Q: What does r2SCAN+rVV10 give for the reaction O-H* + Mo(NtBu)2(NMe2)2 → O-Mo(NtBu)(NHtBu)(NMe2)2* (Mo(NtBu)2(NMe2)2 = bis(tert-butylimido)bis(dimethylamido)molybdenum) on amorphous HfO2 with 6.7 OH/nm² (2.39 nm² periodic slab model) (remark: this method missed its lab check on barriers; one patch of a glass that a learned potential made)?
A: The activation barrier (from the adsorbed state) is 0.39 eV and the transition-state energy (relative to the separated reactants) is -1.31 eV.

Q: What does optB88-vdW//r2SCAN+rVV10 give for the reaction Y(MeCp)3 → Y(MeCp)2* + MeCp* (Y(MeCp)3 = tris(methylcyclopentadienyl)yttrium) on clean (100)-oriented TiN surface (1.16 nm² periodic slab model) (remark: not checked against measurements; the path was followed in a higher electronic state)?
A: The reaction energy (from the separated reactants to the adsorbed products) is -1.36 eV.

Task: estimate the transition-state theory on optB88-vdW//r2SCAN+rVV10 result for the reaction C5H14NSi* → CH3* + C4H11NSi* at a full inhibitor layer of (dimethylamino)trimethylsilane (bound by SiMe3(NMe2) → SiC5H14N* + H*; 2.7 per nm²) on bare CoSi2(111), ending in a Si-Co-Si trilayer (1.10 nm² cell) (remark: r2SCAN+rVV10 missed its lab check on layers' densities and losses; with estimated vibrations).
Answer: Arrhenius activation energy of the forward reaction (250 °C) 2.60 eV and log10 of the rate constant of the forward reaction in s⁻¹ (250 °C) -12.1

Task: estimate the transition-state theory on rev-vdW-DF2//r2SCAN+rVV10 result for the reaction HfCp2Me2 → HfC11H13* + CH3* (HfCp2Me2 = bis(cyclopentadienyl)dimethylhafnium) at a full inhibitor layer of butanethiol (bound by BuSH → C4H9S* + ½ H2; 6.1 per nm²), less one molecule per cell, on clean (111) facet of Cu (1.48 nm² supercell, gas pressure 10 Pa) (remark: not checked against measurements; a surface atom is drawn up, over an unknown barrier; from a constrained structure, not a true saddle; the final products' energy is unknown; the inhibitors move aside, over an unknown barrier; with estimated vibrations).
Answer: log10 of the net rate per site in s⁻¹, ignoring competing reactions (150 °C) -61.9, log10 of the net rate per site in s⁻¹, ignoring competing reactions (250 °C) -50.4 and log10 of the net rate per site in s⁻¹, ignoring competing reactions (350 °C) -42.6

Task: estimate the transition-state theory on rev-vdW-DF2//r2SCAN+rVV10 result for the reaction [C4H9S]* + ZrCl4 → Cl* + [C4H9S]ZrCl3* at a full inhibitor layer of butanethiol (bound by BuSH → C4H9S* + ½ H2; 6.1 per nm²), less one molecule per cell, on clean (110) facet of W (1.48 nm² supercell, gas pressure 10 Pa) (remark: not checked against measurements; from a constrained structure, not a true saddle; the reference layer relaxed to a lower form; the top may be a constrained point on the way into the layer; with estimated vibrations).
Answer: Arrhenius activation energy of the reaction from the adsorbed state (250 °C) 1.08 eV, log10 of the rate constant of the reaction from the adsorbed state in s⁻¹ (250 °C) 1.8, log10 of the reverse rate constant in s⁻¹ (250 °C) -4.7 and log10 of the reaction probability per collision (250 °C) -11.8

Q: What does r2SCAN+rVV10 give for the reaction [C4H9S]* + InCp → C5H5* + [C4H9S]In (InCp = (cyclopentadienyl)indium) at a full inhibitor layer of butanethiol (bound by BuSH → C4H9S* + ½ H2; 5.9 per nm²) on clean (110) facet of Mo (1.54 nm² periodic slab model) (remark: an unconfirmed saddle)?
A: The reacting In-S distance at the transition state is 3.15 Å, the reacting In-C distance at the transition state (shortest of 5) is 2.74 Å, the reacting In-C distance at the transition state (longest of 5) is 3.14 Å and the reacting C-Mo distance at the transition state is 2.73 Å.

Task: estimate the transition-state theory on optB88-vdW//r2SCAN+rVV10 result for the reaction CoCp2 → Co(C5H5)* + C5H5* (CoCp2 = bis(cyclopentadienyl)cobalt) at a full inhibitor layer of bis(dimethylamino)dimethylsilane (bound by SiMe2(NMe2)2 → SiC6H17N2* + ½ H2; 1.9 per nm²) on bare Ru(0001) (1.57 nm² cell, gas at 10 Pa) (remark: not checked against measurements; from a constrained structure, not a true saddle; the inhibitors move aside, over an unknown barrier; the product can fall back, so it assumes a further step that takes 1 s; with estimated vibrations).
Answer: log10 of the net rate per site in s⁻¹, ignoring competing reactions (150 °C) -18.5, log10 of the net rate per site in s⁻¹, ignoring competing reactions (250 °C) -17.8 and log10 of the net rate per site in s⁻¹, ignoring competing reactions (350 °C) -17.3

Task: estimate the ωB97M-V//r2SCAN+rVV10 result for the reaction [C7H5O2]* + MoO2Cl2 → Cl* + [C7H5O2]MoO2Cl at a full inhibitor layer of benzoic acid (bound by PhCOOH + OH* → C7H5O2* + H2O; 3.4 per nm²) on amorphous SiO2 with 4.1 OH/nm² (1.45 nm² periodic slab model) (remark: not checked against measurements; one patch of a glass that a learned potential made; the by-product is still bonded; the slab has a lower form).
Answer: reaction energy (from the separated reactants to an intermediate that still holds the by-product) 0.44 eV

Q: What does transition-state theory on rev-vdW-DF2//r2SCAN+rVV10 give for the reaction HfCp2Cl2 → C10H9Cl2Hf* + H* (by C-H scission; HfCp2Cl2 = dichlorobis(cyclopentadienyl)hafnium) on clean (0001) facet of Co (0.84 nm² supercell, gas pressure 10 Pa) (remark: this method missed its lab check on sticking probabilities; crowded by its periodic images; the adsorbed molecule has a nearly broken bond; with estimated vibrations)?
A: The Arrhenius activation energy of the reaction from the adsorbed state (250 °C) is 0.85 eV and the log10 of the rate constant of the reaction from the adsorbed state in s⁻¹ (250 °C) is 3.8.

Task: estimate the transition-state theory on optB88-vdW//r2SCAN+rVV10 result for the reaction C4H9S* → C4H8 + SH* at a full inhibitor layer of butanethiol (bound by BuSH → C4H9S* + H*; 4.4 per nm²) on bare Pnma-NiSi(010) (b < a, c) (1.13 nm² periodic slab model) (remark: r2SCAN+rVV10 missed its lab check on layers' densities and losses; the slab has a lower form; with estimated vibrations).
Answer: Arrhenius activation energy of the forward reaction (250 °C) 1.28 eV, log10 of the rate constant of the forward reaction in s⁻¹ (250 °C) 1.2, log10 of the reverse rate constant in s⁻¹ (250 °C) 8.8, Arrhenius activation energy of desorption of the gaseous product (250 °C) 0.66 eV and log10 of the rate constant of desorption of the gaseous product in s⁻¹ (250 °C) 10.8

Task: estimate the transition-state theory on r2SCAN+rVV10 result for the reaction Mo(NtBu)2(NMe2)2 → MoC12H30N4(H)* (in which the surface's Si-H bond parts, with what it took from the surface in brackets; Mo(NtBu)2(NMe2)2 = bis(tert-butylimido)bis(dimethylamido)molybdenum) on Si(100)-(2×1) with H-Si-Si-H surface dimers (one H per dimer atom) (2.36 nm² supercell, gas pressure 10 Pa) (remark: this method missed its lab check on sticking probabilities; from a constrained structure, not a true saddle; other bonds change too; the product can fall back, so it assumes a further step that takes 1 s; with estimated vibrations).
Answer: log10 of the net rate per site in s⁻¹, ignoring competing reactions (150 °C) -10.9, log10 of the net rate per site in s⁻¹, ignoring competing reactions (250 °C) -11.8, log10 of the net rate per site in s⁻¹, ignoring competing reactions (350 °C) -12.3 and log10 of the net rate per site in s⁻¹, ignoring competing reactions (450 °C) -12.7

Q: What does HSE06-D3(BJ)//r2SCAN+rVV10 give for the reaction Mo(PhEt)* + H2 → MoH(PhEt·H)* on amorphous WO3 with 4.1 OH per nm² (a model of tungsten's native oxide), carrying the product of Mo(PhEt)2 → Mo(PhEt)* + PhEt (1.46 nm² periodic slab model) (remark: not checked against measurements; one patch of a glass that a learned potential made; the precursor's own reaction is doubtful)?
A: The reaction energy (from the separated reactants to the adsorbed products) is 0.20 eV.

Q: What does transition-state theory on rev-vdW-DF2//r2SCAN+rVV10 give for the reaction Ge-H* + Ru(tmm)(CO)3 → Ge-Ru(CO)3(tmm·H)* (Ru(tmm)(CO)3 = tricarbonyl(trimethylenemethane)ruthenium) on Si0.5Ge0.5(100) with Si–Ge dimers each carrying OH on the Si and H on the Ge, the OH alternating sides along the row (1.22 nm² supercell, gas pressure 10 Pa) (remark: this method missed its lab check on sticking probabilities; one random arrangement of the alloy)?
A: The Arrhenius activation energy of the reaction from the adsorbed state (250 °C) is 1.58 eV, the log10 of the rate constant of the reaction from the adsorbed state in s⁻¹ (250 °C) is -2.4, the log10 of the reverse rate constant in s⁻¹ (250 °C) is -3.9 and the log10 of the reaction probability per collision (250 °C) is -15.7.

Task: estimate the transition-state theory on rev-vdW-DF2//r2SCAN+rVV10 result for the reaction GeCl4 → GeCl3* + Cl* (with one of the surface's OH pulled off it and onto the Ge, so that the unit has no bond to the surface) on amorphous Al2O3 with 7.2 OH/nm² (1.11 nm² supercell, gas pressure 10 Pa) (remark: this method missed its lab check on sticking probabilities; a lower path may exist; a product has no bond to the surface, and might desorb; includes a surface proton's move; one patch of a glass that a learned potential made; the product can fall back, so it assumes a further step that takes 1 s; the saddle may be that of another motion; the slab has a lower form; with estimated vibrations).
Answer: log10 of the net rate per site in s⁻¹, ignoring competing reactions (150 °C) -3.3, log10 of the net rate per site in s⁻¹, ignoring competing reactions (250 °C) -5.1, log10 of the net rate per site in s⁻¹, ignoring competing reactions (350 °C) -6.5 and log10 of the net rate per site in s⁻¹, ignoring competing reactions (450 °C) -7.5

Q: What does HSE06-D3(BJ)//r2SCAN+rVV10 give for tetrakis(dimethylamido)hafnium adsorbed on a full inhibitor layer of acetylacetone (enol) (bound by Hacac + OH* → C5H7O2* + H2O; 2.8 per nm²), less one molecule per cell, on wurtzite CoO(0001) with 5.7 bridging OH per nm² (a model of cobalt's native oxide) (1.40 nm² cell) (remark: not checked against measurements; it binds more strongly between the inhibitors)?
A: The molecular adsorption energy (negative if bound) is -0.82 eV.

Q: What does ωB97M-V//r2SCAN+rVV10 give for the reaction [C2H5S2]* + Ru(tmm)(CO)3 → [C2H5S2]Ru(tmm)(CO)2* + CO (Ru(tmm)(CO)3 = tricarbonyl(trimethylenemethane)ruthenium) at a full inhibitor layer of 1,2-ethanedithiol (bound by ethanedithiol + NH2* → C2H5S2* + NH3; 3.4 per nm²) on a-Si3N4 slab terminated by NH2 (4.3 nm⁻²) and NH (4.3 nm⁻²) (1.16 nm² periodic slab model) (remark: not checked against measurements; its edge-sharing tetrahedra may be unusually reactive; one patch of a glass that a learned potential made; the reference layer relaxed to a lower form; the slab has a lower form)?
A: The reaction energy (from the separated reactants to the adsorbed products) is -0.11 eV and the reaction energy (from the separated reactants to the separated products) is 0.13 eV.

Q: What does transition-state theory on optB88-vdW//r2SCAN+rVV10 give for the reaction C4H9S* → C4H8 + SH* at a full inhibitor layer of butanethiol (bound by BuSH + OH* → C4H9S* + H2O; 5.5 per nm²) on OH-terminated wurtzite ZnO(0001) with a bridging hydroxyl density of 5.6 nm⁻² (1.44 nm² periodic slab model) (remark: r2SCAN+rVV10 missed its lab check on layers' densities and losses; the polar slab has an unscreened field)?
A: The Arrhenius activation energy of the forward reaction (250 °C) is 2.60 eV, the log10 of the rate constant of the forward reaction in s⁻¹ (250 °C) is -11.0, the log10 of the reverse rate constant in s⁻¹ (250 °C) is -5.6, the Arrhenius activation energy of desorption of the gaseous product (250 °C) is 0.49 eV and the log10 of the rate constant of desorption of the gaseous product in s⁻¹ (250 °C) is 11.1.

Task: estimate the optB88-vdW//r2SCAN+rVV10 result for the reaction O-H* + Hf(MeCp)2Me2 → O-Hf(MeCp)Me2* + MeCpH (Hf(MeCp)2Me2 = dimethylbis(methylcyclopentadienyl)hafnium) on amorphous MoO3, OH coverage 4.1 nm⁻² (native MoOx model) (1.46 nm² periodic slab model) (remark: not checked against measurements; one patch of a glass that a learned potential made).
Answer: reaction energy (from the separated reactants to the separated products) -1.00 eV